First-principles data

formula, space group, functional, result
monoclinic GeAs, -, rev-vdW-DF2, barrier height for layer gliding 4.38 meV/Å^2
PdTeSe, "P3m1, #156", r²SCAN+rVV10, barrier height for layer gliding 15.31 meV/Å^2; sliding barrier ΔE_slide (larger value if there are two inequivalent gaps) 15.31 meV/Å^2
W4TeS7, R3m, r²SCAN+D4, barrier height for layer gliding 1.42 meV/Å^2; sliding barrier ΔE_slide (larger value if there are two inequivalent gaps) 1.42 meV/Å^2
Ta2WSiTe6, "Pnma, #62", r²SCAN+rVV10, barrier height for layer gliding 2.64 meV/Å^2; sliding barrier ΔE_slide (larger value if there are two inequivalent gaps) 2.64 meV/Å^2
Ba2LaCu4, R-3m, r²SCAN+rVV10, barrier height for layer gliding 0.73 meV/Å^2; sliding barrier ΔE_slide (larger value if there are two inequivalent gaps) 0.73 meV/Å^2
TiSnO3, "P6322, #182", r²SCAN+rVV10, barrier height for layer gliding 4.02 meV/Å^2; sliding barrier ΔE_slide (larger value if there are two inequivalent gaps) 4.02 meV/Å^2
Ac2CoSi, "R3m, #160", r²SCAN+rVV10, barrier height for layer gliding 1.43 meV/Å^2; sliding barrier ΔE_slide (larger value if there are two inequivalent gaps) 1.43 meV/Å^2
Sb(SeO3)F3, "P-3, #147", vdW-DF-cx, barrier height for layer gliding 0.57 meV/Å^2; sliding barrier ΔE_slide (larger value if there are two inequivalent gaps) 3.65 meV/Å^2
Cs2La2AsS2, "R-3m, #166", r²SCAN+rVV10, barrier height for layer gliding 0.01 meV/Å^2; sliding barrier ΔE_slide (larger value if there are two inequivalent gaps) 0.01 meV/Å^2
Sb2AsS2, C2/m, r²SCAN+D3, barrier height for layer gliding 6.74 meV/Å^2; sliding barrier ΔE_slide (larger value if there are two inequivalent gaps) 6.74 meV/Å^2
Mg4(CN2)3Cl2, "P-3m1, #164", r²SCAN+rVV10, barrier height for layer gliding 0.84 meV/Å^2
Ta3Se, "P4/ncc, #130", r²SCAN+rVV10, barrier height for layer gliding 0.56 meV/Å^2; sliding barrier ΔE_slide (larger value if there are two inequivalent gaps) 0.56 meV/Å^2